Computed values

short-circuit capacitor model of (001) HfO2 in the monoclinic P21/c structure, contacted on both sides by IrO2(100) with O termination, 8 cation planes thick, clamped to the polar phase's lattice, twofold axis a along the polar phase's long axis, rutile IrO2 strained to fit the film, abrupt single-domain model / TASK on r²SCAN+rVV10 geometries (remark: the same calculation in HSE06 missed its lab check; the electrode is strained by up to 5.1%; an electrode reconstructed) / electron barrier (mean of both interfaces): 3.37 eV / hole barrier (mean of both interfaces): 2.11 eV
wurtzite Al0.75Y0.25N(0001) thin-film capacitor with its top and bottom Mo(110) electrodes shorted together, 8 cation planes thick, ordered alloy with zigzag chains of the minority cation, bcc Mo strained to the film, single domain / r²SCAN+rVV10 (remark: the same calculation in HSE06 missed its lab check; the electrode is strained by up to 5.1%; an interface reacted) / electron barrier (interface that the polarization points away from): 0.86 eV / electron barrier (interface that the polarization points toward): 1.59 eV / hole barrier (interface that the polarization points away from): 2.44 eV / hole barrier (interface that the polarization points toward): 1.70 eV
wurtzite Al0.67Sc0.33N(0001) thin-film capacitor with its top and bottom Mo(110) electrodes shorted together, 8 cation planes thick, ordered alloy with zigzag chains of the rarer cation, bcc Mo strained to fit the film, abrupt single-domain model, with W in place of the metal of the electrode's first plane at its top interface, polarized toward the top interface / LDA on r²SCAN+rVV10 geometries (remark: the same calculation in HSE06 missed its lab check) / electron barrier (interface that the polarization points away from): 0.82 eV / electron barrier (interface that the polarization points toward): 1.18 eV / hole barrier (interface that the polarization points away from): 2.00 eV / hole barrier (interface that the polarization points toward): 1.64 eV
RuAl(110)/Pca2_1-Hf0.5Zr0.5O2(001)/RuAl(110) heterostructure under short-circuit boundary conditions, 8 cation planes thick, ordered alloy, CsCl-type RuAl strained to fit the film, abrupt single-domain model, polarization counted from cubic fluorite, with 1 O removed for each outermost cation at its top interface, polarized away from the top interface / PBEsol with a finer k-mesh on r²SCAN+rVV10 geometries (remark: the same calculation in HSE06 missed its lab check) / electron barrier (interface that the polarization points away from): 1.27 eV / electron barrier (interface that the polarization points toward): 1.53 eV / hole barrier (interface that the polarization points away from): 2.79 eV / hole barrier (interface that the polarization points toward): 2.54 eV
a shorted capacitor of wurtzite Al0.67Sc0.33N (0001) on Pt(111) and under Zr-ended ZrN(111), 8 cation planes thick, ordered alloy with zigzag chains of the rarer cation, fcc Pt and rock-salt ZrN strained to fit the film, abrupt single-domain model, polarized away from the top interface / spin-polarized r²SCAN+rVV10 on geometries relaxed without spin (remark: the same calculation in HSE06 missed its lab check) / electron barrier (interface that the polarization points away from): 0.99 eV / electron barrier (interface that the polarization points toward): 2.26 eV / hole barrier (interface that the polarization points away from): 2.40 eV / hole barrier (interface that the polarization points toward): 1.14 eV
IrO2/o-Hf0.5Zr0.5O2/IrO2 stack in short circuit ((001)-oriented Pca2_1 film, O-terminated (100) electrodes), 8 cation planes thick, ordered alloy, rutile IrO2 strained to fit the film, abrupt single-domain model, polarization counted from cubic fluorite, with 1/2 O added and 1/2 H added for each outermost cation at its top interface, polarized away from the top interface / HSE06 band edges on the r²SCAN+rVV10 line-up (remark: this method missed its lab check) / electron barrier (interface that the polarization points away from): 4.25 eV / electron barrier (interface that the polarization points toward): 2.07 eV / hole barrier (interface that the polarization points away from): 1.53 eV / hole barrier (interface that the polarization points toward): 3.71 eV
tetragonal (P4mm) PbZr0.5Ti0.5O3(001) sandwiched between short-circuited Pd(001) electrodes, 17 cation planes thick, terminated by PbO, ordered solid solution, fcc palladium strained to fit the film, single domain / HSE06 band edges on the r²SCAN+rVV10 line-up (remark: this method missed its lab check; an interface reacted) / electron barrier (interface that the polarization points away from): 2.05 eV / electron barrier (interface that the polarization points toward): 2.29 eV / hole barrier (interface that the polarization points away from): 1.48 eV / hole barrier (interface that the polarization points toward): 1.23 eV